{"formula": "K2Ag4BiAs", "sg": "Pmm2, #25", "xc": "PBEsol", "softest optical mode frequency at q = 0 (negative if unstable) [cm⁻¹]": 42.15}